Calculated properties

r²SCAN run on TiIrO4 [Cmmm], (010) surface, 6.4 Å film finished: electronic DOS in a window of about ±0.2 eV centered on the Fermi energy = 0.633 states/eV per atom
r²SCAN run on ZrTiSi2 [Pmn21], (100) surface, 5.6 Å film finished: electronic DOS in a window of about ±0.2 eV centered on the Fermi energy = 0.457 states/eV per atom
GGA-PBEsol run on Pd₂PtFe₃ (1 1 0) [P4/mmm, tetragonal], 7.7 Å slab finished: electronic DOS in a window of about ±0.2 eV centered on the Fermi energy = 1.010 states/eV per atom, spin polarization near EF = -65.42 %, maximum local spin moment = 3.278 Bohr magnetons
SCAN run on Ga₃Li (1 1 1) [Pm3̄m, cubic], 7.0 Å slab (remark: doubtful) finished: electronic DOS in a window of about ±0.2 eV centered on the Fermi energy = 0.340 states/eV per atom